Calculated properties

[HSE06] BaPtSi3 in I4mm, r2SCAN structure: ρ₀λ product along a (constant mean free path approximation) = 14.6 ×10⁻¹⁶ Ω m², c-axis ρ₀λ figure of merit in the constant-mean-free-path approximation = 23.4 ×10⁻¹⁶ Ω m², ρλ product (constant mean free path, from the direction-averaged conductivity) = 16.7 ×10⁻¹⁶ Ω m²
[rev-vdW-DF2] the reaction MoO2Br* → MoOBr* + O* on Mo(111) (remark: this method puts whole depositions too far uphill): ΔE of reaction with adsorbates at infinite separation = 0.33 eV
[r2SCAN (VASP)] BAs in F-43m, P on As's site at the coherent twin boundary on (111), a rotation twin, charge 0 (remark: not checked against measurements; no larger than its uncertainty): change in the fault energy per 1% of sites (of the As sites, estimated for a dilute random solution) = 0.0 mJ/m²
[LAK ΔSCF on r2SCAN geometries] a-HfO₂ between two TiN(001) contacts (5.2 extra O/nm²), O atom (bonded to 2 Hf at 2.05 to 2.07 Å and 1 Ti at 2.13 Å; 2.4 Å from the defect's centre; 2.1 Å into the amorphous HfO2 from the electrode's outer plane) at interstitial O (1.5 Å into the amorphous HfO2 from the electrode's outer plane) in a stack (remark: atoms' shifts narrowly missed their lab check; one small model of the interface; the stack has a lower, rebuilt form; includes a wider rearrangement of the stack; atoms move off their sites; the oxide's binding energies are probably too high): oxygen 1s photoelectron binding energy E_b below the Fermi level, calibrated to one experimental reference line = 529.53 eV
[CCSD(T)//PBE0-D3(BJ)] gas-phase reaction GeCpMe3 → GeCpMe2 + Me: bond dissociation enthalpy (BDE) at 298 K = 336.0 kJ mol⁻¹
[r2SCAN+rVV10] adsorbed CH₂ on a bare monoclinic ZrO₂ (1̄11) surface, coverage 0.75 per nm², intact (remark: not checked against measurements): adsorption energy, defined as E(adsorbate/surface) − E(surface) − E(free adsorbate) = -2.96 eV
[r2SCAN on HSE06 geometries] indium gallium zinc oxide in No. 10, substitutional Cr on the Ga site (CrGa), Ga and Zn ordered in rows, charge +2, spin 1/2, about Cs symmetry, nucleus: Cr with 5 O at 1.63 to 2.15 Å, part of the defect and with the most spin (remark: not checked against measurements): eQV_zz/h at the ⁵³Cr nucleus = -26.9 MHz
[LAK on r2SCAN geometries] Ga₂O₃ in the amorphous phase, Ga atom (bonded to 5 O; to 4 O without the defect; 2.35 Å from the defect) at interstitial H (charge +1; as a hydroxyl; nearest metals Ga at 2.3 Å, Ga at 2.4 Å, Ga at 2.5 Å, Ga at 2.7 Å and Ga at 3.1 Å) (remark: such values missed their lab check; a learned potential made the glass): NQCC C_Q for Ga-71 = -7.7 MHz
[ωB97X-D3(BJ)] gaseous SiMe3(OiPr)⁺, doublet, cation of: isopropoxytrimethylsilane: highest Hirshfeld spin population on one methyl ligand = 0.61, Hirshfeld fragment spin of the propan-2-olato ligand = 0.17
[r2SCAN ΔSCF] amorphous indium gallium zinc oxide with an atomic ratio of In:Ga:Zn = 2:1:3, O atom (neighbours Ga at 1.89 Å (which has 5 O), Zn at 1.96 Å (4 O), Zn at 2.02 Å (4 O)), defect-free, quenched sample 1 (remark: not checked against measurements; a learned potential made the glass): O 1s core-level shift (CLS) from the mean O binding energy in the pristine film = 0.16 eV
[PBEsol] nickel monosilicide in No. 62, MnP-type structure, axes b < a < c, in shear on (010) along [100], other stresses relaxed (remark: not well converged with the k-mesh, so an early peak may not be real): Cauchy shear stress τ under 14.9% shear deformation = 15.1 GPa, Cauchy shear stress τ under 15.8% shear deformation = 14.9 GPa, Cauchy shear stress τ under 16.2% shear deformation = 7.61 GPa, Cauchy shear stress τ under 16.6% shear deformation = 5.73 GPa, Cauchy shear stress τ under 17.5% shear deformation = 4.52 GPa
[r2SCAN] alpha-aluminum(III) oxide in No. 167, missing O atom neighboring substitutional C on the O site (VO–CO), charge +2 (remark: such values missed their lab check, which had only other elements): initial-state ΔBE(Al 2p) vs. defect-free crystal (single atom at r = 1.6 Å from defect center) = 0.38 eV, initial-state ΔBE(Al 2p) vs. defect-free crystal (single atom at r = 2.3 Å from defect center) = 0.41 eV, aluminum 2p initial-state core-level shift (CLS) in binding energy with respect to the pristine crystal, for the one atom with the lower value among 2 inequivalent types 2.4 Å from the center of the defect = 0.90 eV, initial-state Al 2p core-level binding energy shift relative to the pristine crystal for an atom 2.4 Å from the defect center (higher value of 2 inequivalent site types at that distance) = 1.25 eV, initial-state ΔBE(Al 2p) vs. defect-free crystal (single atom at r = 2.5 Å from defect center) = 1.02 eV, initial-state ΔBE(Al 2p) vs. defect-free crystal (single atom at r = 2.9 Å from defect center) = 0.90 eV
[HSE06] monoclinic hafnium(IV) oxide in No. 14, substitutional Au on the Hf site (AuHf), charge -2, spin 1/2, about C1 symmetry, nucleus: O with 3 Hf at 2.08 to 2.22 Å and 1 Au at 2.09 Å, 2.09 Å from the atom with the most spin: integrated p spin density inside the atomic PAW sphere = 0.060 electrons
[ωB97M-V/SMD//B3LYP-D4 with no outer waters and a literature proton hydration energy] the aqueous half-reaction [Ru(OH)(H2O)5]²⁺ + e⁻ ⇌ [Ru(OH)(H2O)5]⁺ (remark: this method missed its lab check; the method's mean absolute error on like measurements is 0.49 V): standard half-cell reduction potential versus SHE = 0.20 V
[optB88-vdW//r2SCAN+rVV10] bare W(110), HfCl4 adsorbed on a full inhibitor layer of 1,3-diisopropylimidazol-2-ylidene (bound by IiPr → C9H15N2* + ½ H2; 1.3 per nm²), less one molecule per cell,, 1.48 nm² cell (remark: not checked against measurements): molecular adsorption energy (negative if bound) = -2.94 eV
[DD-RSH-CAM] B-Ta2O5 in C2/c, vanadium (V, which isn't a vacancy) on Ta's site (remark: a further charge may be stable; this method missed its lab check): lowest charge state that is stable = -3 e
[RPBE//rev-vdW-DF2] CH₂CN adsorbate on TaSi₂(101̄2), Si-terminated (remark: the same calculation in rev-vdW-DF2 missed its lab check): reaction energy to form it from the gases CH₄, NH₃ and H₂ = 3.44 eV
[transition-state theory on PBEsol with r2SCAN+rVV10's prefactor] Ir/Ir(111), single adatom at an A-type step with alternating Ir and Cu edge atoms (remark: the same calculation in r2SCAN+rVV10 missed its lab check on barriers; the added element's arrangement is assumed): k_terrace per path for hopping (T = 25 °C) = 280 s⁻¹, k_terrace per path for hopping (T = 100 °C) = 29000 s⁻¹, k_terrace per path for hopping (T = 250 °C) = 5.7e+06 s⁻¹, k_terrace per path for hopping (T = 400 °C) = 1.1e+08 s⁻¹
[PBE0-D3(BJ)] gaseous [GaH2(SH)]2: central-atom-to-ligand Ga-H distance = 1.544 Å, central-atom-to-ligand Ga-S distance = 2.399 Å, IAO charge on the central Ga = 0.37 e, QTAIM charge on the central Ga = 1.22 e, d(M···M), M = central atom = 3.214 Å
[HSE06 on r2SCAN geometries] amorphous indium gallium zinc oxide with an atomic ratio of In:Ga:Zn = 4:1:1, O atom (bonded to 2 In, 1 Ga and 1 Zn; 3.04 Å from the defect) at an O vacancy holding one H (charge -1; as H on metal; the missing O was bonded to 2 In, 1 Ga and 1 Zn; nearest metals Zn at 1.8 Å, In at 1.8 Å, Zn at 2.5 Å, In at 2.7 Å and In at 3.5 Å) (remark: such values missed their lab check; a learned potential made the glass; it may ionize in a larger cell; metals trap two of the electrons, and in HSE06 such forms are almost never as stable as charge +1): ¹⁷O quadrupolar coupling constant C_Q = 2.29 MHz
[rev-vdW-DF2 with spin-orbit coupling] 3-layer stack of H-MoTe2 in AbA BcB CbC stacking, sites lettered from the bottom, anions in capitals (remark: not checked against measurements): average electrostatic potential at the atoms of layer 2 relative to those of layer 1 (layers numbered from the bottom) = -47.3 mV, average electrostatic potential at the atoms of layer 3 relative to those of layer 2 (layers numbered from the bottom) = -10.2 mV
[a collision-limit estimate on ωB97M(2)//PBE0-D3(BJ)] gas-phase reaction WOCl4(PMe3) → WOCl4 + PMe3 (remark: not checked against measurements): upper-limit estimate of log10(k_∞ / s⁻¹) at T = 200 °C = 6.3, upper-limit estimate of log10(k_∞ / s⁻¹) at T = 300 °C = 8.4, upper-limit estimate of log10(k_∞ / s⁻¹) at T = 400 °C = 9.8
[transition-state theory on rev-vdW-DF2//r2SCAN+rVV10 (no better than guessing on published processes)] clean molybdenum (110) versus OH-terminated amorphous SiO₂ (4.1 OH/nm²), initial uptake of MoCl5 after the inhibitor hexafluoroacetylacetone (enol) (100 Pa; a layer with a one-molecule gap in each cell wherever it stays), precursor at 10 Pa (remark: this method missed its lab check on sticking probabilities; first steps on ideal surfaces, not a film's selectivity; one patch of a glass that a learned potential made; the slab has a lower form; this approach missed its lab check on selectivity; uptake on Mo(110) may be too high; uptake on SiO2 may be too low): log10 of the uptake rate ratio of Mo(110) to SiO₂ at 250 °C = 2.0, log10 of the uptake rate ratio of Mo(110) to SiO₂ at 400 °C = 2.5, log10 of the uptake rate ratio of Mo(110) to SiO₂ at 550 °C = 2.8
[rev-vdW-DF2//r2SCAN+rVV10] initially clean Cu(111) after adsorption of 13.7 S atoms per nm², 0.66 nm² cell (remark: a rebuilt layer, which a real surface needn't reach; r2SCAN+rVV10 missed its lab check on level shifts): work function Φ = 5.25 eV, work-function difference, modified minus unmodified surface = 0.19 eV